Relaxed structures from a DFT study of the reaction O-WCl4* + H2O → O-WCl3(OH)* + HCl (co-reactant's ligand exchange; following O-H* + WCl5 → O-WCl4* + HCl; the grafted W is bonded to one O and one OH of the surface) on amorphous InGaZnO4 with 6.9 OH per nm²

They can include metastable forms and reference structures, such as a clean host or a free molecule. Learned potentials proposed many of the starting structures, and made any amorphous part.

A slab (Cl4Ga12H15In12O56WZn12, net moment 1 μB), relaxed in r2SCAN+rVV10 with the first 49 atoms held:
112
Lattice="10.829 0 0 0.3179 10.7511 0 0 0 27.5" pbc="T T F"
H 6.159 1.301 6.038
H 9.985 6.903 6
O 6.706 1.677 6.732
H 1.832 8.44 6.737
O 10.09 6.826 6.95
O 8.868 9.608 7.05
H 6.772 5.285 7.134
O 2.513 8.651 7.381
H 3.297 10.146 7.561
Zn 3.717 7.121 7.902
Zn 6.086 3.032 8.03
O 6.423 4.947 7.963
O 2.601 5.678 8.016
In 7.698 0.346 8.124
Zn 0.766 6.134 8.088
Ga 9.493 8.29 8.071
O 3.888 10.652 8.162
O 5.386 7.717 8.442
O 4.489 2.702 9.114
O 0.259 7.92 9.051
O 1.716 3.176 9.243
Zn 1.709 9.127 9.236
Ga 4.83 9.322 9.173
O 7.258 2.042 9.269
In 2.622 1.39 9.402
H 9.552 5.044 9.396
O 10.501 5.272 9.447
O 8.415 7.617 9.45
O 6.345 10.305 9.376
In 3.377 4.463 9.578
In 6.727 6.307 9.645
O 9.246 10.39 9.787
O 0.994 0.127 9.881
O 3.435 8.628 10.243
In 5.629 1.426 10.6
O 8.09 4.944 10.619
O 4.987 5.459 10.582
Ga 10.218 0.599 10.681
O 9.913 2.411 10.734
Zn 8.079 2.971 10.749
In 10.23 7.105 10.838
In 7.68 9.351 10.783
In 0.573 3.853 10.89
O 3.678 0.929 11.12
O 2.184 5.177 11.183
Zn 4.381 7.154 11.381
O 6.286 7.765 11.385
O 6.467 2.804 11.964
Zn 2.419 8.978 11.968
O 6.665 0.142 11.915
O 0.598 8.446 11.945
O 1.574 2.423 12.158
O 10.389 5.519 12.206
Zn 5.719 4.599 12.261
Ga 8.665 4.978 12.438
O 8.818 8.324 12.362
O 10.032 0.31 12.528
Ga 2.927 1.208 12.87
O 3.257 7.253 12.943
Ga 10.289 9.302 13.127
O 8.91 3.289 13.225
In 2.39 5.328 13.243
O 7.159 5.716 13.185
Ga 7.169 7.589 13.185
O 3.009 10.127 13.333
In 10.754 2.139 13.412
In 6.673 1.32 13.535
O 4.242 4.383 13.52
O 5.961 8.827 13.921
O 4.508 1.547 13.969
Zn 4.11 8.592 14.13
O 1.669 1.415 14.469
O 1.03 4.333 14.549
O 7.704 0.053 14.826
Ga 4.776 3.215 14.799
O 10.911 9.601 14.868
O 6.634 2.913 15.046
Ga 8.438 3.332 15.047
O 8.017 7.824 14.957
H 4.667 0.516 15.193
Zn 2.002 10.303 15.159
O 9.87 2.159 15.43
Ga 6.972 9.394 15.37
Zn 9.408 0.329 15.681
O 9.064 4.884 15.69
Cl 5.03 6.335 15.805
O 3.105 8.755 15.809
O 5.315 10.569 15.849
Ga 0.199 5.32 15.919
In 1.529 2.601 16.121
O 1.952 6.305 16.13
Ga 8.459 6.557 16.185
O 3.651 3.134 16.287
O 10.253 6.893 16.458
Zn 10.833 8.65 16.61
H 4.858 0.091 16.762
O 1.36 0.651 16.936
H 3.757 3.85 16.954
W 3.174 7.267 16.974
O 0.645 4.074 17.312
O 7.229 9.303 17.283
O 9.666 10.086 17.374
H 8.15 9.66 17.479
H 7.246 8.326 17.604
H 1.712 0.352 17.781
H 6.707 6.385 17.827
O 7.562 6.821 17.75
H 1.323 4.48 17.894
H 10.105 10.528 18.108
Cl 1.479 8.401 18.348
Cl 3.292 5.266 18.528
Cl 4.637 8.263 18.55

A slab (Cl4Ga12H15In12O56WZn12, net moment 1 μB), relaxed in r2SCAN+rVV10 with the first 49 atoms held:
112
Lattice="10.829 0 0 0.3179 10.7511 0 0 0 27.5" pbc="T T F"
H 6.159 1.301 6.038
H 9.985 6.903 6
O 6.706 1.677 6.732
H 1.832 8.44 6.737
O 10.09 6.826 6.95
O 8.868 9.608 7.05
H 6.772 5.285 7.134
O 2.513 8.651 7.381
H 3.297 10.146 7.561
Zn 3.717 7.121 7.902
Zn 6.086 3.032 8.03
O 6.423 4.947 7.963
O 2.601 5.678 8.016
In 7.698 0.346 8.124
Zn 0.766 6.134 8.088
Ga 9.493 8.29 8.071
O 3.888 10.652 8.162
O 5.386 7.717 8.442
O 4.489 2.702 9.114
O 0.259 7.92 9.051
O 1.716 3.176 9.243
Zn 1.709 9.127 9.236
Ga 4.83 9.322 9.173
O 7.258 2.042 9.269
In 2.622 1.39 9.402
H 9.552 5.044 9.396
O 10.501 5.272 9.447
O 8.415 7.617 9.45
O 6.345 10.305 9.376
In 3.377 4.463 9.578
In 6.727 6.307 9.645
O 9.246 10.39 9.787
O 0.994 0.127 9.881
O 3.435 8.628 10.243
In 5.629 1.426 10.6
O 8.09 4.944 10.619
O 4.987 5.459 10.582
Ga 10.218 0.599 10.681
O 9.913 2.411 10.734
Zn 8.079 2.971 10.749
In 10.23 7.105 10.838
In 7.68 9.351 10.783
In 0.573 3.853 10.89
O 3.678 0.929 11.12
O 2.184 5.177 11.183
Zn 4.381 7.154 11.381
O 6.286 7.765 11.385
O 6.467 2.804 11.964
Zn 2.419 8.978 11.968
O 6.667 0.141 11.916
O 0.598 8.447 11.947
O 1.573 2.423 12.157
O 10.393 5.523 12.205
Zn 5.732 4.603 12.268
Ga 8.671 4.98 12.436
O 8.82 8.328 12.367
O 10.027 0.305 12.524
Ga 2.931 1.209 12.879
O 3.252 7.245 12.94
Ga 10.296 9.301 13.141
O 8.918 3.291 13.214
In 2.405 5.31 13.237
O 7.176 5.73 13.195
Ga 7.175 7.604 13.187
O 3.003 10.118 13.345
In 10.755 2.118 13.416
In 6.663 1.321 13.537
O 4.268 4.41 13.542
O 5.953 8.825 13.923
O 4.513 1.551 13.968
Zn 4.101 8.57 14.095
O 1.686 1.421 14.465
O 1.053 4.332 14.539
Ga 4.778 3.21 14.807
O 7.646 0.079 14.883
O 10.907 9.609 14.877
O 6.638 2.934 15.034
Ga 8.443 3.325 15.035
O 8.016 7.86 14.969
Zn 1.961 10.296 15.152
H 4.68 0.462 15.263
O 9.862 2.147 15.415
Ga 6.93 9.407 15.393
O 9.092 4.875 15.672
Zn 9.35 0.341 15.773
Ga 0.232 5.321 15.886
Cl 5.1 6.376 15.888
O 3.265 8.849 15.874
O 5.297 10.599 15.995
In 1.533 2.587 16.133
O 2.021 6.374 16.06
Ga 8.516 6.556 16.115
H 4.512 10.04 16.208
O 3.632 3.185 16.273
O 10.306 6.903 16.381
Zn 10.754 8.689 16.664
O 1.41 0.642 16.894
H 3.754 3.891 16.941
W 3.194 7.289 16.993
O 0.675 4.106 17.292
O 7.107 9.133 17.299
O 9.742 10.136 17.433
H 7.31 8.085 17.573
O 7.671 6.803 17.738
H 8.856 9.901 17.737
H 1.328 0.345 17.805
H 6.291 9.351 17.788
H 1.344 4.506 17.888
H 6.85 6.313 17.863
Cl 1.499 8.402 18.323
Cl 3.267 5.331 18.544
Cl 4.629 8.281 18.688

A slab (Cl4Ga12H15In12O56WZn12, net moment 1 μB), relaxed in r2SCAN+rVV10 with the first 49 atoms held:
112
Lattice="10.829 0 0 0.3179 10.7511 0 0 0 27.5" pbc="T T F"
H 6.159 1.301 6.038
H 9.985 6.903 6
O 6.706 1.677 6.732
H 1.832 8.44 6.737
O 10.09 6.826 6.95
O 8.868 9.608 7.05
H 6.772 5.285 7.134
O 2.513 8.651 7.381
H 3.297 10.146 7.561
Zn 3.717 7.121 7.902
Zn 6.086 3.032 8.03
O 6.423 4.947 7.963
O 2.601 5.678 8.016
In 7.698 0.346 8.124
Zn 0.766 6.134 8.088
Ga 9.493 8.29 8.071
O 3.888 10.652 8.162
O 5.386 7.717 8.442
O 4.489 2.702 9.114
O 0.259 7.92 9.051
O 1.716 3.176 9.243
Zn 1.709 9.127 9.236
Ga 4.83 9.322 9.173
O 7.258 2.042 9.269
In 2.622 1.39 9.402
H 9.552 5.044 9.396
O 10.501 5.272 9.447
O 8.415 7.617 9.45
O 6.345 10.305 9.376
In 3.377 4.463 9.578
In 6.727 6.307 9.645
O 9.246 10.39 9.787
O 0.994 0.127 9.881
O 3.435 8.628 10.243
In 5.629 1.426 10.6
O 8.09 4.944 10.619
O 4.987 5.459 10.582
Ga 10.218 0.599 10.681
O 9.913 2.411 10.734
Zn 8.079 2.971 10.749
In 10.23 7.105 10.838
In 7.68 9.351 10.783
In 0.573 3.853 10.89
O 3.678 0.929 11.12
O 2.184 5.177 11.183
Zn 4.381 7.154 11.381
O 6.286 7.765 11.385
O 6.467 2.804 11.964
Zn 2.419 8.978 11.968
O 6.674 0.141 11.917
O 0.6 8.443 11.94
O 1.566 2.436 12.157
O 10.394 5.532 12.207
Zn 5.728 4.587 12.266
Ga 8.666 4.997 12.434
O 8.814 8.331 12.384
O 10.033 0.303 12.527
Ga 2.922 1.227 12.863
O 3.258 7.272 12.942
Ga 10.3 9.298 13.123
O 8.927 3.315 13.208
In 2.407 5.335 13.235
O 7.163 5.735 13.187
Ga 7.166 7.608 13.203
O 2.989 10.137 13.333
In 10.736 2.138 13.398
In 6.554 1.244 13.583
O 4.273 4.464 13.562
O 4.469 1.616 13.89
O 5.987 8.869 13.97
Zn 4.13 8.621 14.061
O 1.643 1.432 14.46
O 1.064 4.368 14.559
Ga 4.764 3.208 14.786
O 7.649 0.048 14.913
O 10.926 9.593 14.866
O 6.624 2.904 15.029
Ga 8.42 3.325 15.015
O 8.005 7.791 15
Zn 1.998 10.335 15.148
O 9.853 2.157 15.41
Ga 7.002 9.344 15.477
Zn 9.387 0.333 15.67
O 9.082 4.874 15.663
Cl 5.077 6.382 15.844
Ga 0.197 5.332 15.897
O 3.293 8.9 15.859
In 1.553 2.62 16.108
O 1.99 6.448 16.062
Ga 8.466 6.519 16.212
H 4.548 9.866 16.193
O 3.644 3.188 16.279
O 5.419 10.347 16.312
O 10.263 6.886 16.492
Zn 10.847 8.645 16.607
H 3.76 3.916 16.925
O 1.384 0.679 16.95
W 3.218 7.314 16.975
O 0.672 4.11 17.291
H 5.598 10.269 17.262
O 7.458 9.214 17.408
O 9.804 10.149 17.393
H 8.362 9.61 17.596
H 7.455 8.244 17.736
H 1.84 0.401 17.751
O 7.621 6.706 17.815
H 1.337 4.519 17.885
H 6.725 6.354 17.86
H 10.348 10.623 18.031
Cl 1.535 8.455 18.335
Cl 3.264 5.357 18.516
Cl 4.694 8.278 18.61

A slab (Cl4Ga12H15In12O56WZn12, net moment 1 μB), relaxed in r2SCAN+rVV10 with the first 49 atoms held:
112
Lattice="10.829 0 0 0.3179 10.7511 0 0 0 27.5" pbc="T T F"
H 6.159 1.301 6.038
H 9.985 6.903 6
O 6.706 1.677 6.732
H 1.832 8.44 6.737
O 10.09 6.826 6.95
O 8.868 9.608 7.05
H 6.772 5.285 7.134
O 2.513 8.651 7.381
H 3.297 10.146 7.561
Zn 3.717 7.121 7.902
Zn 6.086 3.032 8.03
O 6.423 4.947 7.963
O 2.601 5.678 8.016
In 7.698 0.346 8.124
Zn 0.766 6.134 8.088
Ga 9.493 8.29 8.071
O 3.888 10.652 8.162
O 5.386 7.717 8.442
O 4.489 2.702 9.114
O 0.259 7.92 9.051
O 1.716 3.176 9.243
Zn 1.709 9.127 9.236
Ga 4.83 9.322 9.173
O 7.258 2.042 9.269
In 2.622 1.39 9.402
H 9.552 5.044 9.396
O 10.501 5.272 9.447
O 8.415 7.617 9.45
O 6.345 10.305 9.376
In 3.377 4.463 9.578
In 6.727 6.307 9.645
O 9.246 10.39 9.787
O 0.994 0.127 9.881
O 3.435 8.628 10.243
In 5.629 1.426 10.6
O 8.09 4.944 10.619
O 4.987 5.459 10.582
Ga 10.218 0.599 10.681
O 9.913 2.411 10.734
Zn 8.079 2.971 10.749
In 10.23 7.105 10.838
In 7.68 9.351 10.783
In 0.573 3.853 10.89
O 3.678 0.929 11.12
O 2.184 5.177 11.183
Zn 4.381 7.154 11.381
O 6.286 7.765 11.385
O 6.467 2.804 11.964
Zn 2.419 8.978 11.968
O 6.662 0.139 11.917
O 0.598 8.451 11.94
O 1.571 2.421 12.162
O 10.395 5.522 12.205
Zn 5.736 4.606 12.266
Ga 8.673 4.98 12.437
O 8.819 8.327 12.365
O 10.022 0.307 12.522
Ga 2.927 1.208 12.874
O 3.248 7.245 12.939
Ga 10.294 9.301 13.135
O 8.92 3.294 13.22
In 2.407 5.31 13.235
O 7.176 5.73 13.194
Ga 7.175 7.604 13.193
O 3.002 10.118 13.348
In 10.749 2.118 13.421
In 6.66 1.318 13.537
O 4.277 4.428 13.55
O 5.942 8.818 13.924
O 4.505 1.565 13.959
Zn 4.092 8.564 14.105
O 1.67 1.413 14.471
O 1.061 4.317 14.533
Ga 4.79 3.218 14.803
O 7.638 0.064 14.872
O 10.905 9.615 14.867
O 6.643 2.928 15.034
Ga 8.446 3.327 15.043
O 8.013 7.86 14.971
H 4.655 0.472 15.238
Zn 1.957 10.298 15.154
O 9.856 2.137 15.423
Ga 6.916 9.4 15.398
O 9.095 4.876 15.681
Zn 9.321 0.329 15.763
Ga 0.227 5.305 15.87
Cl 5.123 6.392 15.916
O 3.249 8.846 15.888
O 5.269 10.612 15.974
In 1.569 2.587 16.131
O 2.047 6.347 16.06
Ga 8.527 6.569 16.13
H 4.491 10.038 16.173
O 3.657 3.185 16.28
O 10.333 6.913 16.31
Zn 10.788 8.682 16.65
H 3.775 3.893 16.948
O 1.439 0.647 16.953
W 3.2 7.272 17.002
O 0.684 4.097 17.282
O 7.038 9.148 17.284
O 9.765 10.125 17.418
H 7.329 8.189 17.584
H 1.873 0.366 17.765
O 7.754 6.806 17.771
H 6.207 9.312 17.767
H 1.346 4.504 17.88
H 6.94 6.312 17.92
H 10.311 10.588 18.061
Cl 1.482 8.339 18.351
Cl 3.284 5.312 18.547
Cl 4.592 8.296 18.715

A slab (Cl3Ga12H14In12O56WZn12, net moment 1 μB), relaxed in r2SCAN+rVV10 with the first 49 atoms held:
110
Lattice="10.829 0 0 0.3179 10.7511 0 0 0 27.5" pbc="T T F"
H 6.159 1.301 6.038
H 9.985 6.903 6
O 6.706 1.677 6.732
H 1.832 8.44 6.737
O 10.09 6.826 6.95
O 8.868 9.608 7.05
H 6.772 5.285 7.134
O 2.513 8.651 7.381
H 3.297 10.146 7.561
Zn 3.717 7.121 7.902
Zn 6.086 3.032 8.03
O 6.423 4.947 7.963
O 2.601 5.678 8.016
In 7.698 0.346 8.124
Zn 0.766 6.134 8.088
Ga 9.493 8.29 8.071
O 3.888 10.652 8.162
O 5.386 7.717 8.442
O 4.489 2.702 9.114
O 0.259 7.92 9.051
O 1.716 3.176 9.243
Zn 1.709 9.127 9.236
Ga 4.83 9.322 9.173
O 7.258 2.042 9.269
In 2.622 1.39 9.402
H 9.552 5.044 9.396
O 10.501 5.272 9.447
O 8.415 7.617 9.45
O 6.345 10.305 9.376
In 3.377 4.463 9.578
In 6.727 6.307 9.645
O 9.246 10.39 9.787
O 0.994 0.127 9.881
O 3.435 8.628 10.243
In 5.629 1.426 10.6
O 8.09 4.944 10.619
O 4.987 5.459 10.582
Ga 10.218 0.599 10.681
O 9.913 2.411 10.734
Zn 8.079 2.971 10.749
In 10.23 7.105 10.838
In 7.68 9.351 10.783
In 0.573 3.853 10.89
O 3.678 0.929 11.12
O 2.184 5.177 11.183
Zn 4.381 7.154 11.381
O 6.286 7.765 11.385
O 6.467 2.804 11.964
Zn 2.419 8.978 11.968
O 6.644 0.125 11.928
O 0.603 8.442 11.934
O 1.553 2.394 12.137
O 10.384 5.534 12.21
Zn 5.703 4.583 12.273
Ga 8.665 4.973 12.436
O 8.817 8.332 12.36
O 10.023 0.314 12.523
Ga 2.917 1.225 12.86
O 3.277 7.281 12.946
Ga 10.303 9.309 13.106
O 8.911 3.302 13.23
O 7.158 5.713 13.183
Ga 7.186 7.567 13.159
In 2.385 5.358 13.263
O 3.026 10.131 13.315
In 10.743 2.154 13.422
In 6.541 1.277 13.567
O 4.251 4.47 13.573
O 4.454 1.615 13.917
O 6.038 8.818 13.996
Zn 4.17 8.642 14.07
O 1.642 1.397 14.463
O 0.981 4.248 14.46
Ga 4.734 3.222 14.803
O 10.921 9.594 14.838
O 7.618 0.107 14.922
O 8.167 7.765 14.949
O 6.591 2.911 15.037
Ga 8.391 3.298 15.036
Zn 2.009 10.287 15.119
O 9.817 2.119 15.433
Ga 7.188 9.281 15.363
O 9.033 4.843 15.707
Zn 9.386 0.308 15.764
Ga 0.187 5.215 15.827
O 2.069 6.278 15.811
O 3.258 8.844 15.798
Cl 5.127 6.342 15.995
In 1.535 2.509 16.147
Ga 8.554 6.536 16.242
O 3.605 3.18 16.299
O 10.363 6.773 16.51
Zn 10.876 8.579 16.518
O 1.283 0.559 16.92
H 3.687 3.937 16.909
W 3.085 7.291 16.852
O 0.639 4.021 17.25
O 6.686 9.191 17.175
O 9.457 9.742 17.154
H 7.11 8.295 17.537
H 5.741 9.118 17.463
H 1.654 0.225 17.743
O 1.58 8.306 17.727
H 1.291 4.463 17.843
O 7.667 6.963 17.79
H 6.871 6.439 17.939
H 9.35 9.997 18.072
Cl 2.95 5.444 18.56
H 1.315 7.896 18.56
Cl 4.373 8.312 18.701

A slab (Cl3Ga12H14In12O56WZn12, net moment 1 μB), relaxed in r2SCAN+rVV10 with the first 49 atoms held:
110
Lattice="10.829 0 0 0.3179 10.7511 0 0 0 27.5" pbc="T T F"
H 6.159 1.301 6.038
H 9.985 6.903 6
O 6.706 1.677 6.732
H 1.832 8.44 6.737
O 10.09 6.826 6.95
O 8.868 9.608 7.05
H 6.772 5.285 7.134
O 2.513 8.651 7.381
H 3.297 10.146 7.561
Zn 3.717 7.121 7.902
Zn 6.086 3.032 8.03
O 6.423 4.947 7.963
O 2.601 5.678 8.016
In 7.698 0.346 8.124
Zn 0.766 6.134 8.088
Ga 9.493 8.29 8.071
O 3.888 10.652 8.162
O 5.386 7.717 8.442
O 4.489 2.702 9.114
O 0.259 7.92 9.051
O 1.716 3.176 9.243
Zn 1.709 9.127 9.236
Ga 4.83 9.322 9.173
O 7.258 2.042 9.269
In 2.622 1.39 9.402
H 9.552 5.044 9.396
O 10.501 5.272 9.447
O 8.415 7.617 9.45
O 6.345 10.305 9.376
In 3.377 4.463 9.578
In 6.727 6.307 9.645
O 9.246 10.39 9.787
O 0.994 0.127 9.881
O 3.435 8.628 10.243
In 5.629 1.426 10.6
O 8.09 4.944 10.619
O 4.987 5.459 10.582
Ga 10.218 0.599 10.681
O 9.913 2.411 10.734
Zn 8.079 2.971 10.749
In 10.23 7.105 10.838
In 7.68 9.351 10.783
In 0.573 3.853 10.89
O 3.678 0.929 11.12
O 2.184 5.177 11.183
Zn 4.381 7.154 11.381
O 6.286 7.765 11.385
O 6.467 2.804 11.964
Zn 2.419 8.978 11.968
O 6.646 0.125 11.928
O 0.603 8.442 11.933
O 1.554 2.396 12.138
O 10.383 5.533 12.211
Zn 5.702 4.582 12.274
Ga 8.664 4.972 12.436
O 8.817 8.332 12.36
O 10.024 0.315 12.523
Ga 2.918 1.224 12.86
O 3.278 7.281 12.946
Ga 10.303 9.31 13.105
O 8.91 3.301 13.231
O 7.158 5.713 13.183
Ga 7.186 7.567 13.16
In 2.384 5.358 13.264
O 3.028 10.13 13.315
In 10.743 2.156 13.422
In 6.54 1.276 13.566
O 4.248 4.468 13.573
O 4.454 1.613 13.918
O 6.041 8.819 13.997
Zn 4.174 8.641 14.07
O 1.643 1.394 14.461
O 0.979 4.244 14.462
Ga 4.731 3.22 14.804
O 10.922 9.593 14.837
O 7.622 0.109 14.92
O 8.169 7.763 14.948
O 6.589 2.91 15.04
Ga 8.389 3.296 15.036
Zn 2.01 10.285 15.118
O 9.819 2.12 15.434
Ga 7.194 9.282 15.362
O 9.029 4.842 15.707
Zn 9.392 0.308 15.763
Ga 0.181 5.211 15.827
O 2.068 6.283 15.8
O 3.263 8.848 15.798
Cl 5.124 6.345 15.985
In 1.527 2.507 16.145
Ga 8.552 6.536 16.244
O 3.6 3.177 16.297
O 10.361 6.769 16.516
Zn 10.875 8.575 16.512
W 3.083 7.292 16.847
O 1.271 0.556 16.916
H 3.682 3.932 16.909
O 9.449 9.733 17.144
O 0.635 4.019 17.25
O 6.682 9.191 17.172
H 7.104 8.294 17.535
H 5.737 9.119 17.456
H 1.635 0.223 17.742
O 1.578 8.306 17.723
H 1.288 4.462 17.842
O 7.663 6.963 17.79
H 6.868 6.437 17.941
H 9.326 9.98 18.063
Cl 2.946 5.442 18.551
H 1.312 7.895 18.555
Cl 4.369 8.308 18.7

A slab (Cl3Ga12H14In12O56WZn12, net moment 1 μB), relaxed in r2SCAN+rVV10 with the first 49 atoms held:
110
Lattice="10.829 0 0 0.3179 10.7511 0 0 0 27.5" pbc="T T F"
H 6.159 1.301 6.038
H 9.985 6.903 6
O 6.706 1.677 6.732
H 1.832 8.44 6.737
O 10.09 6.826 6.95
O 8.868 9.608 7.05
H 6.772 5.285 7.134
O 2.513 8.651 7.381
H 3.297 10.146 7.561
Zn 3.717 7.121 7.902
Zn 6.086 3.032 8.03
O 6.423 4.947 7.963
O 2.601 5.678 8.016
In 7.698 0.346 8.124
Zn 0.766 6.134 8.088
Ga 9.493 8.29 8.071
O 3.888 10.652 8.162
O 5.386 7.717 8.442
O 4.489 2.702 9.114
O 0.259 7.92 9.051
O 1.716 3.176 9.243
Zn 1.709 9.127 9.236
Ga 4.83 9.322 9.173
O 7.258 2.042 9.269
In 2.622 1.39 9.402
H 9.552 5.044 9.396
O 10.501 5.272 9.447
O 8.415 7.617 9.45
O 6.345 10.305 9.376
In 3.377 4.463 9.578
In 6.727 6.307 9.645
O 9.246 10.39 9.787
O 0.994 0.127 9.881
O 3.435 8.628 10.243
In 5.629 1.426 10.6
O 8.09 4.944 10.619
O 4.987 5.459 10.582
Ga 10.218 0.599 10.681
O 9.913 2.411 10.734
Zn 8.079 2.971 10.749
In 10.23 7.105 10.838
In 7.68 9.351 10.783
In 0.573 3.853 10.89
O 3.678 0.929 11.12
O 2.184 5.177 11.183
Zn 4.381 7.154 11.381
O 6.286 7.765 11.385
O 6.467 2.804 11.964
Zn 2.419 8.978 11.968
O 6.644 0.122 11.935
O 0.602 8.436 11.944
O 1.559 2.405 12.141
O 10.383 5.531 12.208
Zn 5.697 4.578 12.268
Ga 8.665 4.972 12.436
O 8.812 8.333 12.358
O 10.029 0.309 12.528
Ga 2.923 1.227 12.865
O 3.275 7.281 12.944
Ga 10.3 9.303 13.112
O 8.909 3.294 13.217
O 7.151 5.703 13.178
Ga 7.178 7.557 13.153
In 2.384 5.357 13.261
O 3.006 10.14 13.314
In 10.745 2.159 13.411
O 4.238 4.436 13.548
In 6.554 1.284 13.569
O 4.465 1.603 13.925
O 6.015 8.808 14.009
Zn 4.139 8.645 14.089
O 1.642 1.417 14.465
O 0.995 4.297 14.5
Ga 4.735 3.217 14.805
O 7.636 0.089 14.922
O 8.162 7.74 14.922
O 10.892 9.586 14.864
O 6.605 2.914 15.037
Ga 8.408 3.314 15.029
Zn 1.99 10.323 15.137
Ga 7.183 9.259 15.338
O 9.834 2.137 15.425
Zn 9.406 0.317 15.712
O 9.068 4.865 15.661
O 3.203 8.88 15.791
Ga 0.22 5.306 15.878
Cl 5.04 6.338 15.883
O 1.984 6.354 15.893
In 1.51 2.567 16.133
Ga 8.496 6.504 16.236
O 3.599 3.193 16.292
O 10.278 6.822 16.603
Zn 10.849 8.605 16.577
H 3.686 3.949 16.904
W 3.085 7.354 16.892
O 1.27 0.62 16.952
O 7.131 9.279 17.234
O 0.622 4.061 17.272
O 9.641 9.999 17.375
H 8.025 9.657 17.49
H 7.164 8.291 17.571
H 1.771 0.305 17.712
O 7.513 6.842 17.738
H 6.649 6.412 17.757
O 1.575 8.367 17.781
H 1.285 4.479 17.873
H 10.09 10.46 18.092
Cl 2.963 5.438 18.553
H 1.322 7.953 18.616
Cl 4.472 8.266 18.597

A slab (Cl3Ga12H14In12O56WZn12, net moment 1 μB), relaxed in r2SCAN+rVV10 with the first 49 atoms held:
110
Lattice="10.829 0 0 0.3179 10.7511 0 0 0 27.5" pbc="T T F"
H 6.159 1.301 6.038
H 9.985 6.903 6
O 6.706 1.677 6.732
H 1.832 8.44 6.737
O 10.09 6.826 6.95
O 8.868 9.608 7.05
H 6.772 5.285 7.134
O 2.513 8.651 7.381
H 3.297 10.146 7.561
Zn 3.717 7.121 7.902
Zn 6.086 3.032 8.03
O 6.423 4.947 7.963
O 2.601 5.678 8.016
In 7.698 0.346 8.124
Zn 0.766 6.134 8.088
Ga 9.493 8.29 8.071
O 3.888 10.652 8.162
O 5.386 7.717 8.442
O 4.489 2.702 9.114
O 0.259 7.92 9.051
O 1.716 3.176 9.243
Zn 1.709 9.127 9.236
Ga 4.83 9.322 9.173
O 7.258 2.042 9.269
In 2.622 1.39 9.402
H 9.552 5.044 9.396
O 10.501 5.272 9.447
O 8.415 7.617 9.45
O 6.345 10.305 9.376
In 3.377 4.463 9.578
In 6.727 6.307 9.645
O 9.246 10.39 9.787
O 0.994 0.127 9.881
O 3.435 8.628 10.243
In 5.629 1.426 10.6
O 8.09 4.944 10.619
O 4.987 5.459 10.582
Ga 10.218 0.599 10.681
O 9.913 2.411 10.734
Zn 8.079 2.971 10.749
In 10.23 7.105 10.838
In 7.68 9.351 10.783
In 0.573 3.853 10.89
O 3.678 0.929 11.12
O 2.184 5.177 11.183
Zn 4.381 7.154 11.381
O 6.286 7.765 11.385
O 6.467 2.804 11.964
Zn 2.419 8.978 11.968
O 6.658 0.132 11.924
O 0.603 8.434 11.947
O 1.551 2.417 12.151
O 10.393 5.532 12.208
Zn 5.715 4.585 12.266
Ga 8.671 4.982 12.434
O 8.817 8.333 12.37
O 10.023 0.3 12.524
Ga 2.919 1.231 12.865
O 3.278 7.283 12.95
Ga 10.308 9.297 13.127
O 8.926 3.309 13.221
In 2.394 5.352 13.245
O 7.164 5.721 13.186
Ga 7.181 7.582 13.17
O 2.998 10.141 13.318
In 10.734 2.126 13.415
O 4.242 4.428 13.531
In 6.547 1.273 13.569
O 4.463 1.599 13.921
O 6.033 8.844 13.995
Zn 4.162 8.672 14.063
O 1.651 1.42 14.461
O 1.045 4.332 14.55
Ga 4.744 3.215 14.792
O 10.911 9.598 14.869
O 7.587 0.113 14.955
O 6.607 2.93 15.023
Ga 8.41 3.322 15.028
O 8.137 7.769 14.963
Zn 2 10.315 15.151
O 9.823 2.129 15.421
Ga 7.159 9.284 15.399
O 9.079 4.848 15.712
Zn 9.368 0.33 15.771
Cl 5.057 6.325 15.787
O 3.279 8.883 15.81
Ga 0.246 5.307 15.927
O 1.976 6.386 16.049
In 1.54 2.585 16.119
Ga 8.52 6.514 16.234
O 3.631 3.181 16.292
O 10.294 6.821 16.581
Zn 10.808 8.613 16.581
O 1.243 0.646 16.903
H 3.745 3.915 16.929
W 3.212 7.339 16.9
O 9.346 9.771 17.148
O 6.587 9.107 17.196
O 0.703 4.074 17.323
H 7.02 8.211 17.518
H 5.64 8.953 17.473
H 6.711 6.303 17.75
O 7.523 6.824 17.743
H 1.52 0.326 17.767
H 1.377 4.486 17.902
H 9.255 10.025 18.069
O 4.432 8.146 18.217
Cl 1.518 8.51 18.28
Cl 3.309 5.407 18.55
H 4.566 7.776 19.093
